r2SCAN meta-GGA run on BaNiGa6 (P4/mmm) finished: EFG Vzz (Ba) = 2.84 ×10²¹ V/m², EFG asymmetry parameter η at the Ba site = 0.00, abs(CQ) for Ba = 16.2 MHz, maximum barium nuclear quadrupole resonance (NQR) frequency = 8.10 MHz, EFG Vzz (Ni) = -2.24 ×10²¹ V/m², EFG asymmetry parameter η at the Ni site = 0.00
r2SCAN meta-GGA run on La3Pd2Al7 (R-3m) finished: bulk resistivity times mean free path along the axis where the product is largest = 23.5 ×10⁻¹⁶ Ω m²
r2SCAN+SOC run on Heusler Pd2MnAl (Fm-3m) finished: spin magnetization μ₀M = 0.87 T
r2SCAN meta-GGA run on La2Mg16Al (R3m) finished: DOS at EF = 0.29 per eV per atom
r2SCAN+rVV10 run on CeAg3Te3 (R-3) finished: mean atomic volume = 28.2 Å³ per atom
r2SCAN meta-GGA run on Ta2WMn (Pmma) finished: bulk resistivity times mean free path along the axis where the product is largest = 13.3 ×10⁻¹⁶ Ω m²
r2SCAN meta-GGA run on LiScGe2O6 (P2_1/c) finished: abs(CQ) for Sc = 8.22 MHz, maximum scandium nuclear quadrupole resonance (NQR) frequency = 1.73 MHz
r2SCAN meta-GGA run on YMg5Au6 (P2/m) finished: absorptive part of the interband relative permittivity at 3 eV = 4.3, absorptive part of the interband relative permittivity at 5 eV = 3.8
r2SCAN meta-GGA run on Zr10In3Bi3 (P-62m) finished: Zr–Zr nearest-neighbor distance = 2.86 Å, shortest Zr–In bond length = 2.93 Å, shortest Zr–Bi bond length = 2.97 Å
r2SCAN meta-GGA run on LaHgO2Br (P2_1/m) finished: formation energy = -2.13 eV/atom
r2SCAN meta-GGA run on Sc3Fe2Co7 (R-3m) finished: Sc 3d projected DOS at the Fermi level (states/eV per Sc atom) = 0.41, Fe 3d projected DOS at the Fermi level (states/eV per Fe atom) = 0.37, Co 3d projected DOS at the Fermi level (states/eV per Co atom) = 0.59
r2SCAN meta-GGA run on Mg6RhAg5 (Immm) finished: second-order elastic constant C11 = 138 GPa, second-order elastic constant C12 = 66.9 GPa, second-order elastic constant C13 = 28.8 GPa, second-order elastic constant C22 = 92.2 GPa, second-order elastic constant C23 = 69.0 GPa, second-order elastic constant C33 = 133 GPa